{"compound": "AlN", "system": "substitutional Ti impurity at the Al site (TiAl), charge +1", "method": "r²SCAN", "on-site force constant of Ti (softest direction) [eV/Å²]": 25.4, "on-site force constant of Ti (intermediate direction) [eV/Å²]": 31.7, "on-site force constant of Ti (stiffest direction) [eV/Å²]": 31.7}
{"compound": "bixbyite In2O3", "space_group": "#206", "system": "substitutional Ti impurity at the In site (TiIn), C2-symmetric In site, charge +1", "method": "r²SCAN", "on-site force constant of Ti (softest direction) [eV/Å²]": 18.5, "on-site force constant of Ti (intermediate direction) [eV/Å²]": 19.5, "on-site force constant of Ti (stiffest direction) [eV/Å²]": 19.8}
{"compound": "ZnO", "system": "substitutional Ti impurity at the Zn site (TiZn), charge +2", "method": "GGA-PBEsol", "on-site force constant of Ti (softest direction) [eV/Å²]": 28.7, "on-site force constant of Ti (intermediate direction) [eV/Å²]": 30.8, "on-site force constant of Ti (stiffest direction) [eV/Å²]": 30.8}
{"compound": "β-Si3N4", "system": "substitutional Ti impurity at the Si site (TiSi), neutral", "method": "GGA-PBEsol", "remark": "its small supercell probably lowers the symmetry", "on-site force constant of Ti (softest direction) [eV/Å²]": 25.9, "on-site force constant of Ti (intermediate direction) [eV/Å²]": 31.3, "on-site force constant of Ti (stiffest direction) [eV/Å²]": 37.5}
{"compound": "cassiterite (SnO2)", "system": "substitutional Ti impurity at the Sn site (TiSn), neutral", "method": "HSE", "on-site force constant of Ti (softest direction) [eV/Å²]": 14.3, "on-site force constant of Ti (intermediate direction) [eV/Å²]": 15.4, "on-site force constant of Ti (stiffest direction) [eV/Å²]": 22.8}
{"compound": "Ge", "system": "substitutional Ti atom (TiGe), neutral", "method": "HSE", "remark": "from a small supercell, whose images affect the defect strongly", "on-site force constant of Ti (in any direction) [eV/Å²]": 10.9}
{"compound": "c-BN", "system": "substitutional Ti impurity at the B site (TiB), charge +1", "method": "HSE", "remark": "from a small supercell, whose images affect the defect strongly", "on-site force constant of Ti (in any direction) [eV/Å²]": 40.5}
{"compound": "diamond cubic Si", "space_group": "Fd-3m", "system": "Ti on Si's site, neutral", "method": "GGA-PBEsol", "remark": "from a small supercell, whose images affect the defect strongly", "on-site force constant of Ti (in any direction) [eV/Å²]": 10.2}
{"compound": "ZnInGaO4", "space_group": "#160", "system": "substitutional Ti impurity at the In site (TiIn), ordered model, charge +1", "method": "GGA-PBEsol", "remark": "its small supercell probably lowers the symmetry", "on-site force constant of Ti (softest direction) [eV/Å²]": 10.4, "on-site force constant of Ti (intermediate direction) [eV/Å²]": 16.9, "on-site force constant of Ti (stiffest direction) [eV/Å²]": 17.0}
{"compound": "GaP", "system": "substitutional Ti impurity at the Ga site (TiGa), charge +1", "method": "HSE", "remark": "from a small supercell, whose images affect the defect strongly", "on-site force constant of Ti (in any direction) [eV/Å²]": 13.7}
{"compound": "zinc-blende BP", "space_group": "#216", "system": "substitutional Ti impurity at the B site (TiB), charge +1, Ti relaxed off the site", "method": "HSE", "remark": "from a small supercell, whose images affect the defect strongly", "on-site force constant of Ti (softest direction) [eV/Å²]": 7.2, "on-site force constant of Ti (intermediate direction) [eV/Å²]": 26.6, "on-site force constant of Ti (stiffest direction) [eV/Å²]": 26.6}